Relaxed structures from a DFT study of a neutral Sb atom on Ge's site in clean Ge(111)-2×2 with adatoms

They can include metastable forms and reference structures, such as a clean host or a free molecule. Learned potentials proposed many of the starting structures, and made any amorphous part.

A slab (Ge122H12Sb, net moment 1 μB), relaxed in r2SCAN+rVV10 with the first 36 atoms held:
135
Lattice="13.8573 0 0 6.9286 12.0007 0 0 0 30" pbc="T T F"
H 4.619 0 6
H 11.548 0 6
H 1.155 2 6
H 8.083 2 6
H 4.619 4 6
H 11.548 4 6
H 8.083 6 6
H 15.012 6 6
H 4.619 8.001 6
H 11.548 8.001 6
H 8.083 10.001 6
H 15.012 10.001 6
Ge 4.619 0 7.54
Ge 11.548 0 7.54
Ge 1.155 2 7.54
Ge 8.083 2 7.54
Ge 4.619 4 7.54
Ge 11.548 4 7.54
Ge 8.083 6 7.54
Ge 15.012 6 7.54
Ge 4.619 8.001 7.54
Ge 11.548 8.001 7.54
Ge 8.083 10.001 7.54
Ge 15.012 10.001 7.54
Ge 0 0 8.357
Ge 6.929 0 8.357
Ge 3.464 2 8.357
Ge 10.393 2 8.357
Ge 6.929 4 8.357
Ge 13.857 4 8.357
Ge 3.464 6 8.357
Ge 10.393 6 8.357
Ge 6.929 8.001 8.357
Ge 13.857 8.001 8.357
Ge 10.393 10.001 8.357
Ge 17.322 10.001 8.357
Ge 0.005 0.008 10.792
Ge 3.452 2.001 10.79
Ge 10.393 2.001 10.805
Ge 6.932 4.009 10.792
Ge 13.862 3.994 10.792
Ge 3.464 6.001 10.805
Ge 10.384 6.001 10.792
Ge 6.934 7.991 10.79
Ge 13.863 8.012 10.79
Ge 10.393 10.001 10.805
Ge 17.312 10.001 10.792
Ge 13.861 11.993 10.792
Ge 2.309 0.001 11.629
Ge 5.771 2 11.557
Ge 12.705 2 11.628
Ge 2.309 3.999 11.629
Ge 9.237 4.002 11.628
Ge 5.775 6 11.63
Ge 12.704 6.003 11.557
Ge 9.238 7.999 11.629
Ge 16.167 8.002 11.629
Ge 5.776 9.998 11.557
Ge 12.704 10.001 11.629
Ge 16.166 11.999 11.628
Ge 5.769 2 13.981
Ge 12.705 6.004 13.981
Ge 5.776 9.996 13.98
Ge 2.305 0.007 14.087
Ge 12.711 2 14.086
Ge 2.305 3.993 14.088
Ge 9.234 4.008 14.085
Ge 5.783 6 14.088
Ge 9.234 7.993 14.088
Ge 16.163 8.008 14.087
Ge 12.711 10.001 14.088
Ge 16.162 11.993 14.086
Ge 8.045 1.999 14.848
Ge 11.568 4.033 14.848
Ge 18.496 11.966 14.847
Ge 4.636 0.028 14.858
Ge 1.155 1.999 14.946
Ge 4.636 3.971 14.858
Ge 8.084 5.999 14.946
Ge 14.98 6 14.858
Ge 4.636 8.028 14.858
Ge 11.565 7.971 14.858
Ge 8.051 10 14.858
Ge 15.013 10 14.946
Ge 4.664 0.077 17.314
Ge 7.997 2.001 17.299
Ge 4.665 3.924 17.314
Ge 11.59 4.076 17.299
Ge 14.923 6 17.313
Ge 11.591 7.923 17.314
Ge 18.519 8.079 17.314
Ge 7.994 10.003 17.314
Ge 18.519 11.926 17.298
Ge 1.156 2.001 17.422
Ge 8.082 6.002 17.422
Ge 15.011 10 17.422
Ge 10.394 1.999 17.686
Ge 3.465 5.999 17.738
Ge 10.393 9.999 17.738
Ge 13.857 0.007 18.271
Ge 3.46 2 18.274
Ge 6.935 4.004 18.271
Ge 13.858 3.993 18.27
Ge 10.387 5.997 18.271
Ge 6.931 7.997 18.273
Ge 13.86 8.004 18.274
Ge 17.315 10.004 18.271
Ge 13.863 11.997 18.27
Ge 10.387 2.011 20.088
Ge 17.314 6.013 20.133
Ge 10.386 10.014 20.132
Ge 6.843 0.149 20.776
Ge 3.631 2.007 20.776
Ge 6.839 3.86 20.777
Ge 13.771 4.149 20.776
Ge 10.56 6.008 20.776
Ge 13.768 7.86 20.776
Ge 6.843 8.149 20.776
Ge 17.489 10.008 20.777
Ge 20.696 11.86 20.777
Ge 9.304 0.12 21.26
Ge 12.566 2.004 21.26
Ge 9.3 3.892 21.262
Ge 16.219 4.097 21.297
Ge 5.664 6.004 21.297
Ge 16.215 7.917 21.301
Ge 9.29 8.097 21.296
Ge 12.593 10.004 21.296
Ge 9.286 11.918 21.301
Ge 5.773 2.002 22.031
Ge 12.701 6.002 22.031
Ge 19.63 10.003 22.031
Ge 17.32 6.004 22.729
Ge 10.391 10.004 22.729
Sb 10.39 2.005 23.029

A slab (Ge122H12Sb, net moment 1 μB), relaxed in r2SCAN+rVV10 with the first 36 atoms held:
135
Lattice="13.8573 0 0 6.9286 12.0007 0 0 0 30" pbc="T T F"
H 4.619 0 6
H 11.548 0 6
H 1.155 2 6
H 8.083 2 6
H 4.619 4 6
H 11.548 4 6
H 8.083 6 6
H 15.012 6 6
H 4.619 8.001 6
H 11.548 8.001 6
H 8.083 10.001 6
H 15.012 10.001 6
Ge 4.619 0 7.54
Ge 11.548 0 7.54
Ge 1.155 2 7.54
Ge 8.083 2 7.54
Ge 4.619 4 7.54
Ge 11.548 4 7.54
Ge 8.083 6 7.54
Ge 15.012 6 7.54
Ge 4.619 8.001 7.54
Ge 11.548 8.001 7.54
Ge 8.083 10.001 7.54
Ge 15.012 10.001 7.54
Ge 0 0 8.357
Ge 6.929 0 8.357
Ge 3.464 2 8.357
Ge 10.393 2 8.357
Ge 6.929 4 8.357
Ge 13.857 4 8.357
Ge 3.464 6 8.357
Ge 10.393 6 8.357
Ge 6.929 8.001 8.357
Ge 13.857 8.001 8.357
Ge 10.393 10.001 8.357
Ge 17.322 10.001 8.357
Ge 13.861 0.01 10.792
Ge 3.456 2.001 10.792
Ge 10.393 2 10.805
Ge 6.934 4.008 10.791
Ge 13.86 3.992 10.791
Ge 3.464 6.001 10.804
Ge 10.383 5.999 10.791
Ge 6.932 7.995 10.792
Ge 13.861 8.008 10.792
Ge 10.393 10.001 10.804
Ge 17.311 10.002 10.792
Ge 13.863 11.994 10.791
Ge 2.309 0.002 11.627
Ge 9.237 -0.001 11.63
Ge 5.775 2 11.562
Ge 12.704 2 11.63
Ge 9.238 4 11.63
Ge 16.164 3.999 11.625
Ge 5.777 6 11.624
Ge 12.702 5.999 11.562
Ge 9.237 7.998 11.625
Ge 16.165 8.002 11.627
Ge 12.705 10.002 11.625
Ge 19.63 10.003 11.564
Ge 5.78 2 13.988
Ge 12.699 5.995 13.988
Ge 19.627 10.007 13.99
Ge 2.306 0.009 14.085
Ge 12.709 2 14.088
Ge 9.236 4.004 14.089
Ge 16.159 3.992 14.081
Ge 5.783 6 14.081
Ge 9.233 7.992 14.081
Ge 16.16 8.008 14.084
Ge 12.713 10.003 14.081
Ge 16.163 11.995 14.088
Ge 4.632 3.972 14.846
Ge 4.636 8.027 14.849
Ge 11.566 7.975 14.846
Ge 8.052 9.999 14.849
Ge 4.638 0.028 14.855
Ge 1.154 2 14.944
Ge 8.055 1.998 14.868
Ge 11.564 4.024 14.868
Ge 8.085 5.998 14.94
Ge 14.978 5.998 14.855
Ge 15.013 10.001 14.944
Ge 18.49 11.977 14.869
Ge 4.668 0.077 17.31
Ge 8.009 1.993 17.321
Ge 4.653 3.924 17.297
Ge 11.591 4.061 17.321
Ge 14.921 5.996 17.31
Ge 11.596 7.933 17.298
Ge 18.518 8.077 17.301
Ge 7.996 10.002 17.301
Ge 18.509 11.944 17.322
Ge 15.009 1.999 17.418
Ge 8.08 6.005 17.414
Ge 15.015 10.002 17.418
Ge 17.32 6.001 17.728
Ge 10.393 10.002 17.729
Ge 10.389 2.007 17.825
Ge 6.924 4.003 18.239
Ge 10.393 6.005 18.239
Ge 0.003 0 18.262
Ge 3.457 1.998 18.264
Ge 13.861 3.991 18.279
Ge 6.93 7.998 18.259
Ge 13.863 8.006 18.264
Ge 17.32 9.998 18.262
Ge 13.863 11.992 18.279
Ge 17.291 6.015 20.123
Ge 10.395 10.035 20.124
Ge 10.431 1.934 20.223
Ge 6.711 3.86 20.72
Ge 10.623 6.119 20.72
Ge 6.866 0.14 20.78
Ge 3.617 2.006 20.767
Ge 13.767 4.125 20.78
Ge 13.775 7.871 20.767
Ge 6.841 8.153 20.758
Ge 17.489 9.996 20.754
Ge 6.849 11.854 20.755
Ge 16.213 4.097 21.29
Ge 5.633 6.025 21.296
Ge 16.214 7.922 21.288
Ge 9.287 8.135 21.296
Ge 12.595 10.009 21.291
Ge 9.283 11.92 21.289
Ge 9.301 0.05 21.377
Ge 12.627 1.97 21.377
Sb 9.277 3.933 21.564
Ge 5.755 1.985 22.027
Ge 12.724 6.009 22.027
Ge 19.63 10.003 22.013
Ge 17.302 6.009 22.726
Ge 10.395 10.022 22.727
Ge 10.533 1.757 22.991

A slab (Ge122H12Sb, net moment 1 μB), relaxed in r2SCAN+rVV10 with the first 36 atoms held:
135
Lattice="13.8573 0 0 6.9286 12.0007 0 0 0 30" pbc="T T F"
H 4.619 0 6
H 11.548 0 6
H 1.155 2 6
H 8.083 2 6
H 4.619 4 6
H 11.548 4 6
H 8.083 6 6
H 15.012 6 6
H 4.619 8.001 6
H 11.548 8.001 6
H 8.083 10.001 6
H 15.012 10.001 6
Ge 4.619 0 7.54
Ge 11.548 0 7.54
Ge 1.155 2 7.54
Ge 8.083 2 7.54
Ge 4.619 4 7.54
Ge 11.548 4 7.54
Ge 8.083 6 7.54
Ge 15.012 6 7.54
Ge 4.619 8.001 7.54
Ge 11.548 8.001 7.54
Ge 8.083 10.001 7.54
Ge 15.012 10.001 7.54
Ge 0 0 8.357
Ge 6.929 0 8.357
Ge 3.464 2 8.357
Ge 10.393 2 8.357
Ge 6.929 4 8.357
Ge 13.857 4 8.357
Ge 3.464 6 8.357
Ge 10.393 6 8.357
Ge 6.929 8.001 8.357
Ge 13.857 8.001 8.357
Ge 10.393 10.001 8.357
Ge 17.322 10.001 8.357
Ge 0.004 0.009 10.791
Ge 3.454 2.002 10.791
Ge 10.393 2 10.805
Ge 6.932 4.01 10.791
Ge 13.862 3.993 10.792
Ge 3.464 6.001 10.805
Ge 10.383 6.001 10.791
Ge 6.932 7.993 10.792
Ge 13.862 8.008 10.792
Ge 10.393 10.001 10.805
Ge 17.312 10 10.792
Ge 13.862 11.993 10.791
Ge 2.308 0.002 11.626
Ge 5.774 2 11.558
Ge 12.704 2 11.628
Ge 2.308 3.999 11.629
Ge 9.237 4.002 11.626
Ge 5.775 6.001 11.629
Ge 12.702 6 11.562
Ge 9.237 7.999 11.628
Ge 16.167 8.001 11.63
Ge 5.774 10.001 11.562
Ge 12.705 10 11.627
Ge 16.166 11.998 11.627
Ge 5.772 2.003 13.983
Ge 12.706 6 13.987
Ge 5.773 9.997 13.987
Ge 2.303 0.007 14.083
Ge 12.711 1.999 14.085
Ge 9.235 4.01 14.083
Ge 16.162 3.996 14.086
Ge 5.78 6.002 14.087
Ge 9.235 7.993 14.085
Ge 16.165 8.004 14.087
Ge 12.713 9.999 14.085
Ge 16.163 11.991 14.085
Ge 4.635 0.027 14.847
Ge 8.052 2 14.847
Ge 1.155 2.001 14.941
Ge 4.636 3.971 14.855
Ge 11.565 4.027 14.856
Ge 8.083 6 14.941
Ge 14.979 6 14.865
Ge 4.637 8.029 14.865
Ge 11.565 7.97 14.857
Ge 8.051 9.999 14.856
Ge 15.015 9.996 14.942
Ge 18.494 11.971 14.857
Ge 4.654 0.069 17.301
Ge 8.006 2.005 17.301
Ge 4.649 3.948 17.303
Ge 11.598 4.077 17.311
Ge 14.938 6 17.315
Ge 11.599 7.921 17.312
Ge 4.656 8.064 17.315
Ge 7.992 9.995 17.311
Ge 18.519 11.917 17.312
Ge 15.003 2.003 17.416
Ge 8.085 6.01 17.416
Ge 15.021 9.985 17.416
Ge 10.402 1.998 17.73
Ge 10.391 9.992 17.73
Ge 17.319 6.005 17.799
Ge 3.46 2.005 18.237
Ge 6.927 4.006 18.237
Ge 13.862 11.992 18.219
Ge 0.005 0.003 18.267
Ge 13.863 4 18.278
Ge 10.388 5.998 18.267
Ge 6.926 7.995 18.278
Ge 13.863 7.998 18.281
Ge 17.321 9.994 18.281
Ge 10.406 2.005 20.127
Ge 10.383 9.992 20.128
Ge 17.316 6.01 20.186
Ge 6.926 0.005 20.714
Ge 3.457 2.033 20.731
Ge 6.904 4.023 20.731
Ge 13.789 4.15 20.779
Ge 10.578 6.018 20.769
Ge 13.814 7.833 20.782
Ge 6.833 8.134 20.779
Ge 17.488 9.955 20.782
Ge 20.679 11.849 20.769
Ge 9.346 0.074 21.301
Ge 12.606 2.007 21.288
Ge 9.328 3.918 21.302
Ge 9.281 8.088 21.288
Ge 12.585 9.944 21.301
Ge 9.265 11.882 21.302
Ge 16.209 4.158 21.407
Ge 5.616 6.043 21.407
Ge 16.238 7.877 21.399
Sb 5.774 2 21.983
Ge 12.709 5.997 22.028
Ge 5.774 9.993 22.028
Ge 10.404 2 22.74
Ge 10.388 9.99 22.741
Ge 17.315 6.011 22.967

A slab (Ge122H12Sb, net moment 1 μB), relaxed in r2SCAN+rVV10 with the first 36 atoms held:
135
Lattice="13.8573 0 0 6.9286 12.0007 0 0 0 30" pbc="T T F"
H 4.619 0 6
H 11.548 0 6
H 1.155 2 6
H 8.083 2 6
H 4.619 4 6
H 11.548 4 6
H 8.083 6 6
H 15.012 6 6
H 4.619 8.001 6
H 11.548 8.001 6
H 8.083 10.001 6
H 15.012 10.001 6
Ge 4.619 0 7.54
Ge 11.548 0 7.54
Ge 1.155 2 7.54
Ge 8.083 2 7.54
Ge 4.619 4 7.54
Ge 11.548 4 7.54
Ge 8.083 6 7.54
Ge 15.012 6 7.54
Ge 4.619 8.001 7.54
Ge 11.548 8.001 7.54
Ge 8.083 10.001 7.54
Ge 15.012 10.001 7.54
Ge 0 0 8.357
Ge 6.929 0 8.357
Ge 3.464 2 8.357
Ge 10.393 2 8.357
Ge 6.929 4 8.357
Ge 13.857 4 8.357
Ge 3.464 6 8.357
Ge 10.393 6 8.357
Ge 6.929 8.001 8.357
Ge 13.857 8.001 8.357
Ge 10.393 10.001 8.357
Ge 17.322 10.001 8.357
Ge 0.005 0.008 10.792
Ge 3.451 2.001 10.79
Ge 10.393 2.001 10.805
Ge 6.932 4.009 10.792
Ge 13.862 3.993 10.792
Ge 3.464 6.001 10.806
Ge 10.383 6.002 10.792
Ge 6.935 7.99 10.79
Ge 13.864 8.013 10.79
Ge 10.393 10.001 10.806
Ge 17.312 10 10.792
Ge 13.861 11.993 10.792
Ge 2.309 0.001 11.63
Ge 5.769 2 11.554
Ge 12.705 2 11.629
Ge 2.309 3.999 11.631
Ge 9.237 4.002 11.628
Ge 5.775 6 11.631
Ge 12.705 6.005 11.554
Ge 9.238 7.999 11.631
Ge 16.167 8.001 11.63
Ge 5.776 9.996 11.554
Ge 12.704 10.001 11.631
Ge 16.166 11.999 11.629
Ge 5.763 2 13.976
Ge 12.708 6.009 13.976
Ge 5.779 9.991 13.976
Ge 2.306 0.007 14.089
Ge 12.712 2 14.087
Ge 2.306 3.993 14.09
Ge 9.234 4.008 14.086
Ge 5.782 6 14.09
Ge 9.234 7.994 14.09
Ge 16.163 8.007 14.089
Ge 12.71 10 14.09
Ge 16.162 11.992 14.087
Ge 8.036 1.999 14.842
Ge 11.572 4.04 14.842
Ge 18.501 11.959 14.842
Ge 4.636 0.028 14.862
Ge 1.156 1.999 14.947
Ge 4.637 3.971 14.862
Ge 8.084 6 14.947
Ge 14.98 5.999 14.862
Ge 4.636 8.029 14.862
Ge 11.565 7.97 14.862
Ge 8.051 10 14.862
Ge 15.012 9.999 14.947
Ge 4.669 0.077 17.319
Ge 7.975 2 17.292
Ge 4.67 3.923 17.319
Ge 11.602 4.094 17.292
Ge 14.92 5.995 17.319
Ge 11.59 7.918 17.319
Ge 18.517 8.083 17.32
Ge 7.992 10.006 17.32
Ge 18.531 11.907 17.293
Ge 1.159 2 17.423
Ge 8.082 6.003 17.422
Ge 15.01 9.997 17.423
Ge 10.394 1.999 17.577
Ge 3.465 5.999 17.738
Ge 10.394 9.999 17.738
Ge 13.862 0.013 18.288
Ge 3.461 1.999 18.278
Ge 6.939 4.01 18.287
Ge 13.862 3.986 18.286
Ge 10.379 5.997 18.287
Ge 6.931 7.997 18.276
Ge 13.86 8.003 18.278
Ge 17.308 10.003 18.288
Ge 13.867 11.989 18.286
Ge 17.315 6.01 20.132
Ge 10.388 10.011 20.132
Sb 10.389 2.007 20.154
Ge 6.847 0.141 20.792
Ge 3.631 2.006 20.779
Ge 6.843 3.864 20.792
Ge 13.776 4.142 20.792
Ge 10.554 6.006 20.792
Ge 13.769 7.859 20.779
Ge 6.845 8.146 20.778
Ge 17.483 10.004 20.793
Ge 20.702 11.863 20.793
Ge 2.365 4.097 21.298
Ge 5.662 6.003 21.296
Ge 16.217 7.91 21.301
Ge 9.292 8.099 21.296
Ge 12.591 10.001 21.298
Ge 9.291 11.912 21.301
Ge 9.258 0.036 21.526
Ge 12.662 2.001 21.526
Ge 9.255 3.972 21.528
Ge 5.77 2 22.034
Ge 12.704 6.003 22.034
Ge 5.776 9.997 22.034
Ge 3.464 6.002 22.729
Ge 10.392 10.002 22.729
Ge 10.391 2.003 23.029

A slab (Ge122H12Sb, net moment 1 μB), relaxed in r2SCAN+rVV10 with the first 36 atoms held:
135
Lattice="13.8573 0 0 6.9286 12.0007 0 0 0 30" pbc="T T F"
H 4.619 0 6
H 11.548 0 6
H 1.155 2 6
H 8.083 2 6
H 4.619 4 6
H 11.548 4 6
H 8.083 6 6
H 15.012 6 6
H 4.619 8.001 6
H 11.548 8.001 6
H 8.083 10.001 6
H 15.012 10.001 6
Ge 4.619 0 7.54
Ge 11.548 0 7.54
Ge 1.155 2 7.54
Ge 8.083 2 7.54
Ge 4.619 4 7.54
Ge 11.548 4 7.54
Ge 8.083 6 7.54
Ge 15.012 6 7.54
Ge 4.619 8.001 7.54
Ge 11.548 8.001 7.54
Ge 8.083 10.001 7.54
Ge 15.012 10.001 7.54
Ge 0 0 8.357
Ge 6.929 0 8.357
Ge 3.464 2 8.357
Ge 10.393 2 8.357
Ge 6.929 4 8.357
Ge 13.857 4 8.357
Ge 3.464 6 8.357
Ge 10.393 6 8.357
Ge 6.929 8.001 8.357
Ge 13.857 8.001 8.357
Ge 10.393 10.001 8.357
Ge 17.322 10.001 8.357
Ge 0.004 0.009 10.791
Ge 3.454 2.001 10.792
Ge 10.393 2 10.805
Ge 6.932 4.01 10.792
Ge 13.861 3.993 10.791
Ge 10.384 6.001 10.791
Ge 17.321 6.001 10.805
Ge 6.932 7.993 10.791
Ge 13.862 8.009 10.792
Ge 10.393 10.002 10.804
Ge 17.312 9.999 10.791
Ge 13.861 11.993 10.791
Ge 2.309 0.002 11.628
Ge 5.774 1.999 11.559
Ge 12.705 2 11.63
Ge 9.237 4.002 11.626
Ge 16.164 3.999 11.626
Ge 5.775 6.001 11.63
Ge 12.702 6 11.562
Ge 9.238 8 11.624
Ge 16.166 8.001 11.631
Ge 5.774 10.001 11.561
Ge 12.705 10 11.629
Ge 16.167 11.997 11.625
Ge 5.772 2.001 13.984
Ge 12.706 6.001 13.987
Ge 5.774 9.997 13.986
Ge 2.304 0.008 14.085
Ge 12.713 1.999 14.088
Ge 9.237 4.009 14.084
Ge 16.158 3.996 14.082
Ge 5.778 6.003 14.088
Ge 9.237 7.997 14.08
Ge 16.163 8.006 14.089
Ge 12.713 10.001 14.087
Ge 16.165 11.987 14.081
Ge 8.055 1.995 14.842
Ge 4.63 3.97 14.85
Ge 4.635 0.027 14.855
Ge 1.158 2.001 14.947
Ge 11.566 4.027 14.858
Ge 8.085 6.004 14.934
Ge 14.979 6 14.865
Ge 4.636 8.031 14.865
Ge 11.565 7.971 14.856
Ge 8.052 10 14.856
Ge 15.013 9.998 14.947
Ge 18.494 11.971 14.856
Ge 4.657 0.077 17.309
Ge 8.012 1.975 17.296
Ge 4.62 3.936 17.297
Ge 11.603 4.076 17.314
Ge 14.939 6.002 17.314
Ge 11.599 7.925 17.311
Ge 18.51 8.067 17.315
Ge 7.996 9.997 17.31
Ge 18.521 11.915 17.311
Ge 1.156 2.004 17.423
Ge 8.097 6.031 17.409
Ge 15.016 9.994 17.423
Ge 10.408 1.995 17.736
Ge 10.394 9.996 17.734
Ge 17.318 6.008 17.804
Ge 6.927 4.008 18.143
Ge 0.007 0.004 18.264
Ge 3.459 1.996 18.282
Ge 13.868 3.999 18.279
Ge 10.396 5.998 18.271
Ge 6.921 8.002 18.281
Ge 13.863 8 18.277
Ge 17.317 9.997 18.283
Ge 13.855 11.987 18.263
Ge 10.421 2 20.135
Ge 10.385 10.003 20.13
Ge 17.3 6.024 20.193
Ge 6.848 0.11 20.766
Ge 3.581 2.023 20.785
Sb 6.842 3.912 20.819
Ge 13.81 4.152 20.779
Ge 10.601 6.052 20.771
Ge 13.801 7.856 20.777
Ge 6.847 8.171 20.78
Ge 17.475 9.974 20.785
Ge 6.844 11.852 20.765
Ge 9.301 0.082 21.277
Ge 12.633 2.003 21.279
Ge 9.289 8.107 21.316
Ge 12.595 9.975 21.286
Ge 9.283 11.908 21.291
Ge 9.453 3.913 21.385
Ge 16.235 4.134 21.389
Ge 16.218 7.895 21.39
Ge 5.545 6.154 21.487
Ge 12.732 6.005 22.032
Ge 19.625 10.018 22.031
Ge 5.694 1.866 22.09
Ge 10.401 10.015 22.732
Ge 10.459 1.933 22.755
Ge 17.223 6.027 22.988

A slab (Ge122H12Sb, net moment 1 μB), relaxed in r2SCAN+rVV10 with the first 36 atoms held:
135
Lattice="13.8573 0 0 6.9286 12.0007 0 0 0 30" pbc="T T F"
H 4.619 0 6
H 11.548 0 6
H 1.155 2 6
H 8.083 2 6
H 4.619 4 6
H 11.548 4 6
H 8.083 6 6
H 15.012 6 6
H 4.619 8.001 6
H 11.548 8.001 6
H 8.083 10.001 6
H 15.012 10.001 6
Ge 4.619 0 7.54
Ge 11.548 0 7.54
Ge 1.155 2 7.54
Ge 8.083 2 7.54
Ge 4.619 4 7.54
Ge 11.548 4 7.54
Ge 8.083 6 7.54
Ge 15.012 6 7.54
Ge 4.619 8.001 7.54
Ge 11.548 8.001 7.54
Ge 8.083 10.001 7.54
Ge 15.012 10.001 7.54
Ge 0 0 8.357
Ge 6.929 0 8.357
Ge 3.464 2 8.357
Ge 10.393 2 8.357
Ge 6.929 4 8.357
Ge 13.857 4 8.357
Ge 3.464 6 8.357
Ge 10.393 6 8.357
Ge 6.929 8.001 8.357
Ge 13.857 8.001 8.357
Ge 10.393 10.001 8.357
Ge 17.322 10.001 8.357
Ge 0.005 0.008 10.792
Ge 3.448 2.001 10.789
Ge 10.393 2.001 10.807
Ge 6.932 4.009 10.792
Ge 13.862 3.993 10.792
Ge 3.464 6.001 10.806
Ge 10.383 6.002 10.792
Ge 6.936 7.988 10.789
Ge 13.865 8.015 10.789
Ge 10.393 10.001 10.806
Ge 17.312 10.001 10.792
Ge 13.861 11.993 10.792
Ge 5.766 2 11.549
Ge 12.707 6.007 11.549
Ge 5.778 9.994 11.549
Ge 2.308 0 11.631
Ge 12.704 2 11.632
Ge 2.308 4 11.632
Ge 9.238 4.001 11.632
Ge 5.775 6 11.632
Ge 9.238 7.999 11.632
Ge 16.167 8.002 11.631
Ge 12.704 10.001 11.632
Ge 16.166 12 11.632
Ge 5.755 2 13.969
Ge 12.712 6.016 13.969
Ge 5.783 9.984 13.969
Ge 2.305 0.005 14.09
Ge 12.718 2 14.093
Ge 2.305 3.995 14.091
Ge 9.23 4.014 14.093
Ge 5.781 6 14.091
Ge 9.236 7.994 14.091
Ge 16.164 8.007 14.09
Ge 12.709 10.001 14.091
Ge 16.159 11.987 14.093
Ge 8.029 1.999 14.832
Ge 11.575 4.046 14.832
Ge 18.504 11.953 14.833
Ge 4.635 0.027 14.865
Ge 4.635 3.971 14.865
Ge 14.98 6 14.865
Ge 4.636 8.028 14.865
Ge 11.565 7.972 14.865
Ge 8.051 9.999 14.865
Ge 1.161 1.999 14.951
Ge 8.081 6.004 14.952
Ge 15.01 9.995 14.951
Ge 4.652 0.076 17.322
Ge 7.826 2 17.276
Ge 4.652 3.925 17.322
Ge 11.676 4.223 17.276
Ge 14.93 6.009 17.322
Ge 11.597 7.934 17.322
Ge 4.667 8.067 17.323
Ge 8.001 9.992 17.323
Ge 18.605 11.778 17.277
Ge 1.156 2 17.426
Ge 8.083 6.001 17.426
Ge 15.012 9.999 17.426
Sb 10.393 1.999 17.727
Ge 3.465 5.999 17.749
Ge 10.394 9.999 17.748
Ge 3.455 1.999 18.29
Ge 6.906 4.035 18.316
Ge 13.9 4.002 18.315
Ge 10.375 6.037 18.316
Ge 6.934 7.992 18.288
Ge 13.862 8.008 18.289
Ge 17.303 9.962 18.317
Ge 6.971 11.998 18.317
Ge 13.835 11.965 18.315
Ge 17.315 6.011 20.14
Ge 10.387 10.012 20.14
Ge 10.388 2.009 20.277
Ge 6.872 0.149 20.819
Ge 3.629 2.006 20.791
Ge 6.868 3.857 20.82
Ge 13.757 4.124 20.819
Ge 10.548 5.981 20.82
Ge 13.77 7.861 20.791
Ge 6.845 8.145 20.791
Ge 17.477 10.031 20.821
Ge 20.682 11.882 20.821
Ge 16.213 4.096 21.305
Ge 5.668 5.996 21.305
Ge 16.22 7.92 21.309
Ge 9.295 8.09 21.304
Ge 12.597 10.008 21.305
Ge 9.281 11.915 21.309
Ge 9.306 0.12 21.433
Ge 12.565 2.002 21.433
Ge 9.302 3.89 21.436
Ge 5.768 2 22.044
Ge 12.705 6.005 22.044
Ge 5.777 9.995 22.044
Ge 17.32 6.002 22.731
Ge 10.392 10.002 22.731
Ge 10.392 2.003 23.014
